Calculated properties

Task: estimate the transition-state theory on optB88-vdW//r²SCAN+rVV10 result for the reaction C4H10O3P* + H2O → BuPO3H2 + OH* at a full inhibitor layer of butylphosphonic acid (bound by BuPO3H2 + OH* → PC4H10O3* + H2O; 3.4 per nm²) on a-SiO2 with an OH site density of 4.1 sites/nm² (in-plane cell area 1.45 nm², pressure of the gas 10 Pa) (remark: r2SCAN+rVV10 missed its lab check on layers' densities and losses; one patch of a glass that a learned potential made; the slab has a lower form).
Answer: Arrhenius activation energy for desorption of the gaseous product at 250 °C 1.22 eV and log10 of the rate coefficient for desorption of the gaseous product in s⁻¹ at 250 °C 8.0

Task: estimate the B3LYP-D4/C-PCM with no outer waters result for MoF6³⁻ (aq) (spin-3/2 octahedral complex).
Answer: highest harmonic vibrational frequency 466 cm⁻¹

Q: What does HSE06 ΔSCF on r²SCAN geometries give for a Zn atom (neighbours O at 1.91, 1.94, 1.99 and 2.12 Å; nearest metal Zn at 3.03 Å) in amorphous indium-zinc oxide (2:1 In:Zn) (non-defective cell, melt-quench realization 1) (remark: not checked against measurements; a learned potential made the glass)?
A: The core-electron binding energy shift ΔCEBE of Zn 2p from the Zn mean in the defect-free film is -0.08 eV.

Q: What does harmonic transition-state theory on RPBE//rev-vdW-DF2 give for cleavage of oxygen from surface-bound HCO, with CH and O both staying adsorbed, on Mo3Si(110) terminated by silicon?
A: The log10(k_f/s⁻¹) at 200 °C is 8.6, the log10(k_f/s⁻¹) at 300 °C is 9.4, the log10(k_f/s⁻¹) at 400 °C is 9.9 and the base-10 logarithm of the per-site reverse rate constant in s⁻¹ at 300 °C and unit coverages is 2.3.

Task: estimate the PBEsol at r²SCAN's lattice result for the Sc(Si)–C(i) center in 4H-silicon carbide (4H polytype, charge -1, Cs symmetry, local vibrational mode: the 3rd highest of 3, mostly of atoms other than the defect's C, in a phonon gap) (remark: its lab check passed, but had no case like this).
Answer: harmonic wavenumber 651 cm⁻¹

Task: estimate the r²SCAN ΔSCF result for a Ta atom (bonded to 1 O at 2.19 Å and 5 C at 2.20 to 2.30 Å; in the electrode's outer plane) in a stack of monoclinic HfO2(001) between TaC(001) electrodes (remark: atoms' shifts narrowly missed their lab check; one small model of the interface).
Answer: offset of the solid's Fermi-referenced Ta 4f binding energy from the vacuum-referenced Ta 4f ionization energy of gaseous TaF5 -11.82 eV and XPS binding-energy shift of Ta 4f referenced to the average line in the electrode's interior 0.16 eV

Q: What does r²SCAN give for an O atom (bonded to 4 Zn; 2.62 Å from the defect) at an O vacancy (charge +2; the missing O was bonded to 4 Zn; nearest metals Zn at 1.7 Å, Zn at 2.1 Å, Zn at 2.9 Å, Zn at 2.9 Å and Zn at 3.0 Å) in amorphous indium-zinc oxide (1:5 In:Zn) (remark: such values missed their lab check; a learned potential made the glass)?
A: The C_Q(¹⁷O) is -1.77 MHz and the EFG tensor asymmetry is 0.72.

Task: estimate the ωB97M-V//ωB97X-D3(BJ) result for gaseous MnOCl2 (name: dichlorooxomanganese) (remark: not checked against measurements; spin-contaminated).
Answer: vertical ionisation energy (VIE) 11.03 eV, adiabatic EA 3.65 eV and E(neutral) − E(anion) at the anion's equilibrium geometry 4.51 eV

Task: estimate the B3LYP-D4/C-PCM result for the aqueous cleavage of the Si-O bond of SiF3-OB(OH)3⁻ (a cluster model of borosilicate glass) by F⁻ (associative pathway, 3 additional explicit waters, etchant concentration 1 mol/L) (remark: this method missed its lab check; continuum solvation is poor at so high a charge).
Answer: increase in Gibbs energy at 25 °C across the pair of points setting the barrier in ωB97M-V 49.6 kJ mol⁻¹

Q: What does r²SCAN give for oxygen vacancy (V_O) close to the interface between amorphous Al2O3 and amorphous InGaZnO4 (0.6 Å into the amorphous Al2O3 from interface 1, total charge +2, reaction: H in the O vacancy + H on a nearby anion → the vacancy + H2) (remark: one path at one site in one model; only H's modes are counted; not checked against measurements)?
A: The forward-barrier shift from zero-point motion with hydrogen is -0.139 eV, the ΔZPE of the forward barrier for D is -0.098 eV, the ZPE(transition state) − ZPE(final state) for hydrogen is -0.021 eV, the zero-point correction to the reverse barrier with deuterium is -0.015 eV, the ZPE correction to ΔE_rxn with ordinary hydrogen (protium) is -0.118 eV and the zero-point energy correction to the reaction energy, with deuterium is -0.084 eV.

Q: What does LC-ωPBE-D3(BJ)/SMD//B3LYP-D4 give for F⁻ attack on a SiH3-SnH3 cluster representing SiGeSn with Si–Sn bond rupture in aqueous medium (associative pathway, 3 additional explicit waters, etchant concentration 1 mol/L) (remark: this method missed its lab check)?
A: The ΔG of the product complex vs. separated reactants (25 °C) is -5.9 kJ mol⁻¹.

Task: estimate the PBEsol on HSE06 geometries result for the C(O)–V(O) center in corundum (alumina) (charge +1, spin 1/2, about C1 symmetry, nucleus: Al with 4 O at 1.77 to 2.03 Å and 1 C at 1.87 Å, 1.87 Å from the atom with the most spin).
Answer: e²qQ/h of ²⁷Al -16.1 MHz and Voronoi atomic spin population ρ 0.006 electrons

Q: What does r²SCAN give for Sn(Hf) in monoclinic hafnium oxide (in the q = -2 charge state)?
A: The Bader effective charge of an individual O atom at a distance of 2.1 Å from the defect center is -1.30 e, the Bader effective charge of an individual O atom at a distance of 2.2 Å from the defect center is -1.29 e, the Bader effective charge of an individual O atom at a distance of 2.3 Å from the defect center is -1.30 e, the O Bader charge (mean of 2 atoms, 2.5 Å from defect centre) is -1.33 e, the O Bader charge (mean of 2 atoms, 2.6 Å from defect centre) is -1.34 e and the Bader effective charge of an individual Hf atom at a distance of 3.3 Å from the defect center is 2.62 e.

Q: What does transition-state theory on r²SCAN+rVV10 give for the reaction O-H* + HfCl4 → O-HfCl3* + HCl at a full inhibitor layer of bis(dimethylamino)dimethylsilane (bound by SiMe2(NMe2)2 + H* → SiC4H12N* + C2H7N; 3.1 per nm²) on a-Ta2O5 with an OH site density of 4.7 sites/nm² (in-plane cell area 1.27 nm², pressure of the gas 10 Pa) (remark: not checked against measurements; an unconfirmed saddle; one patch of a glass that a learned potential made; the separated products may be too high; the slab has a lower form; with estimated vibrations)?
A: The log10(r_net / s⁻¹) per site at 150 °C, competing reactions neglected is -10.6, the log10(r_net / s⁻¹) per site at 250 °C, competing reactions neglected is -8.9 and the log10(r_net / s⁻¹) per site at 350 °C, competing reactions neglected is -7.8.

Q: What does HSE06 (relaxed in HSE06) + transition-state theory with r²SCAN prefactors give for interstitial H in amorphous In-Ga-O with an In/Ga atomic ratio of 3/1 (180-atom model no. 7) (remark: a learned potential made the glass; the activation energy is too high, to judge by measurements)?
A: The log₁₀ D_q (cm² s⁻¹), q = +1, at 100 °C is -17.0, the log₁₀ D_q (cm² s⁻¹), q = +1, at 200 °C is -13.6, the log₁₀ D_q (cm² s⁻¹), q = +1, at 300 °C is -11.4 and the log₁₀ D_q (cm² s⁻¹), q = +1, at 400 °C is -9.8.

Task: estimate the r²SCAN result for tetragonal (P42/nmc) HfO2 with Y on 12.5% of the cation sites, Ti on 6.25% of the cation sites and compensating vacancies on 3.12% of the O sites (stress-free, one quasi-random Hf26Y4Ti2O62 cell) (remark: not checked against measurements; the tetragonal cell is distorted, and is tetragonal only on average).
Answer: mean electronic dielectric constant 4.70